{"formula": "the gas-phase dissociative ionization e⁻ + SiHI2 → SiHI⁺ + I + 2 e⁻", "xc": "CCSD(T)//ωB97X-D3(BJ)", "remark": "not checked against measurements", "thermochemical onset at 0 K [eV]": 10.58}
{"formula": "Be-doped wurtzite ZnO with Be on 25% of cation sites", "case": "(0001) layer biaxially strained by +3%, one Zn36Be12O48 quasirandom cell, no configurational averaging", "xc": "r²SCAN+rVV10", "remark": "not checked against measurements", "κ⊥ (static, perpendicular to c, fixed strain)": 9.67, "ε33^S (static)": 10.34}
{"formula": "orthorhombic ZrVP", "sg": "Pnma, orthorhombic", "case": "crystal structure from r2SCAN, cell edges b, a, c in order of increasing length", "xc": "r²SCAN + Boltzmann transport with a constant relaxation time", "remark": "this method missed its lab check on Hall coefficients for a constant mean free path; the mean Hall coefficient's sign depends on the scattering that is assumed", "ordinary RH (B ∥ a, B → 0, 295 K) [×10⁻¹⁰ m³/C]": 2.47, "ordinary low-field Hall coefficient RH for B ∥ b at 295 K (negative for electrons) [×10⁻¹⁰ m³/C]": -1.96, "low-field ordinary Hall coeff. (295 K, B ∥ c, n-type negative) [×10⁻¹⁰ m³/C]": -5.40, "direction-averaged ordinary low-field Hall coefficient RH at 295 K (negative for electrons) [×10⁻¹⁰ m³/C]": -1.63}
{"formula": "gas-phase dissociation SnH3(NEt2)⁺ → SnH2(NEt2)⁺ + H", "xc": "ωB97M-V//ωB97X-D3(BJ)", "remark": "not checked against measurements", "E_diss at 0 K [eV]": 2.22}
{"formula": "amorphous Al2O3 surface with an OH density of 7.2 nm⁻²", "case": "reaction C2H5S2* + H* → ethanedithiol at a full inhibitor layer of 1,2-ethanedithiol (bound by ethanedithiol + OH* → C2H5S2* + H2O; 2.7 per nm²), A = 1.11 nm² per cell", "xc": "transition-state theory on optB88-vdW//r²SCAN+rVV10", "remark": "r2SCAN+rVV10 missed its lab check on layers' densities and losses; one patch of a glass that a learned potential made; the reference surface relaxed to a lower form; the slab has a lower form", "Arrhenius parameter Ea for the forward rate constant at 250 °C [eV]": 0.14, "log10 of the first-order rate constant of the forward reaction in s⁻¹ at 250 °C": 11.8, "log10 kr (reverse reaction, kr in s⁻¹) at 250 °C": 9.3, "Arrhenius activation energy for desorption of the gaseous product at 250 °C [eV]": 1.15, "base-10 logarithm of the product desorption rate constant in s⁻¹ at 250 °C": 6.5}
{"formula": "gaseous HfF3(py)", "case": "name: trifluoro(pyridine)hafnium", "xc": "ωB97M-V//ωB97X-D3(BJ)", "remark": "not checked against measurements", "adiabatic ionization energy [eV]": 5.54}
{"formula": "amorphous InGaZnO4 of low density (5.24 g/cm³)", "case": "O atom (neighbours Ga at 1.79 Å (which has 4 O), Zn at 2.08 Å (4 O), In at 2.21 Å (6 O), In at 2.28 Å (5 O); 2.61 Å from the defect) at interstitial H (charge -1; as H on metal; nearest metals In at 1.8 Å, Zn at 2.0 Å, Zn at 2.4 Å, Zn at 2.5 Å and In at 3.2 Å)", "xc": "LAK on r²SCAN geometries", "remark": "such values missed their lab check; a learned potential made the glass; usually not the lowest form at this charge", "¹⁷O C_Q [MHz]": -3.73, "quadrupole asymmetry parameter η": 0.30}
{"formula": "single gas-phase pair of neutral Tc and Cs atoms", "case": "lowest-energy state found, with respect to the isolated atoms", "xc": "scalar-relativistic Hartree-Fock", "remark": "not checked against measurements", "potential energy of interaction with the atoms 2.4 Å apart [eV]": 2.945, "potential energy of interaction with the atoms 2.6 Å apart [eV]": 2.039}
{"formula": "RhGa3", "sg": "P42/mnm", "case": "r2SCAN structure", "xc": "HSE06 + Boltzmann transport with a constant mean free path", "remark": "not checked against measurements", "transverse Lorentz-force magnetoresistance Δρ/ρ (mean over three axes, B × MFP = 100 T nm) [%]": 2.4, "transverse Lorentz-force magnetoresistance Δρ/ρ (mean over three axes, B × MFP = 1000 T nm) [%]": 94, "longitudinal orbital magnetoresistance Δρ/ρ at Bℓ = 100 T nm, averaged over three axes [%]": 0.97, "longitudinal orbital magnetoresistance Δρ/ρ at Bℓ = 1000 T nm, averaged over three axes [%]": 22}
{"formula": "aqueous cleavage of the Si-H bond of Si(BH3⁻)(SiH3)(OH)-H (a cluster model of silicon with boron) by water", "case": "neat H₂O, direct path not via an adduct, 3 added explicit H₂O", "xc": "r²SCAN-D4/SMD//B3LYP-D4", "remark": "this method missed its lab check", "G(reactant complex) − G(separated reactants) at 25 °C [kJ mol⁻¹]": 13.5, "Gibbs free energy of activation for Si–O bond formation, Si–H bond cleavage and 3 H transfers at 25 °C relative to the separated reactants [kJ mol⁻¹]": 126.0, "Gibbs free energy change from the separated reactants to the product complex at 25 °C [kJ mol⁻¹]": -64.3}
{"formula": "β-Si3N4", "sg": "P63/m", "case": "interstitial Ti, charge +1, spin 3/2, about S6 symmetry, nucleus: N with 3 Si at 1.73 to 1.74 Å, 3.28 Å from the atom with the most spin, mean of 6 alike", "xc": "DD-PBE0 on HSE06 geometries", "isotropic ¹⁴N hfcc [MHz]": 1.74, "¹⁴N dipolar HFCC A_dip (A∥ = A_iso + 2A_dip) [MHz]": 0.33, "e²Qq/h (¹⁴N) [MHz]": -2.32, "site spin magnetisation (Voronoi-cell integration) [electrons]": 0.027}
{"formula": "Sb-doped wurtzite AlN with Sb on 25% of cation sites", "case": "unstressed, disorder represented by a single Al36Sb12N48 quasirandom cell", "xc": "GGA-PBEsol", "remark": "the same calculation in r2SCAN+rVV10 missed its lab check", "electromechanical coupling coefficient k_t² [%]": 0.1}
{"formula": "W native oxide, modeled as a-WO3 with 4.1 OH/nm²", "case": "reaction Hf(OtBu)4 → Hf(OtBu)3* + OtBu* (Hf(OtBu)4 = tetrakis(tert-butoxo)hafnium), A = 1.46 nm² per cell", "xc": "rev-vdW-DF2//r²SCAN+rVV10", "remark": "r2SCAN+rVV10 missed its lab check on barriers; a higher saddle may lie on the way; one patch of a glass that a learned potential made", "ETS − EIS, with the adsorbed state as initial state (IS) [eV]": 0.17, "ETS relative to the separated reactants [eV]": -1.04}
{"formula": "BN", "sg": "F-43m", "case": "interstitial H, charge +1, no free-carrier scattering, 1e20 defects/cm³", "xc": "HSE06 (partly with r²SCAN force constants) + T-matrix and Boltzmann transport", "remark": "the same calculation in r2SCAN missed its lab check on dopants that give free carriers; the defect's scattering is probably a little low; from a small supercell, whose images affect the defect strongly; rough, as an atom is too loosely held to be harmonic", "κL (300 K, massless defect, IFC perturbation only) [W/(m K)]": 505}
{"formula": "cleavage of the Si–O bond in Si(OSiH3)2(CH3)-OSiH3, a molecular model of low-k organosilicate glass, by aqueous NH3", "case": "1 M etchant, 3 more waters treated explicitly, associative channel", "xc": "ωB97M-V/SMD//B3LYP-D4", "remark": "this method missed its lab check; the change with temperature is unreliable", "Gibbs energy of activation at 80 °C taken as the largest increase from the reactants or any preceding minimum [kJ mol⁻¹]": 147.6, "log10(k_Eyring/s⁻¹) per bond at 80 °C with 1 mol/L etchant": -9.0}
{"formula": "a Si dangling bond (backed by three C) near the interface of SiO2 on 4H-SiC(11-20)", "case": "0.8 Å into the 4H-SiC from interface 2", "xc": "HSE", "remark": "one site in one model", "net spin magnetic moment in charge state 0 [μB]": 1, "length of the shortest bond formed by the Si atom, with C, charge state 0 [Å]": 1.858, "IAO-based partial atomic charge on Si at total charge 0 [e]": 0.76, "largest local magnetic moment by Hirshfeld analysis, on Si, charge state 0 [μB]": 0.52}